Computed values

When the etch step (*O)3SiH + HF(g) + H2O(g) → (*O)2SiHF + *OH + H2O(g) (HF breaking the Si-O back bond, with H2O as the proton's relay) on α-cristobalite SiO₂(101) with 4.9 × 10¹⁴ Si-H cm⁻² (periodic slab with a lateral area of 1.63 nm²) is calculated with HSE06-D3(BJ)//r2SCAN+rVV10 (remark: not checked against measurements; a better way to the gas may need less), the desorption energy E_des of the volatile product is 0.49 eV.
We ran ωB97M-V//r2SCAN+rVV10 on the etch step (*N)2(*NH)SiF + HF(g) + HF(g) → (*N)(*NH)SiF2 + *NH + HF(g) (HF breaking the Si-N back bond (to *N), with a second HF as the proton's relay) on β-Si₃N₄(0001) surface with 6.0 NH₂ and 6.0 NH groups per nm² (lateral cell area of 1.50 nm²) (remark: not checked against measurements; a better way to the gas may need less) and found that its desorption energy of the volatile product is 0.33 eV.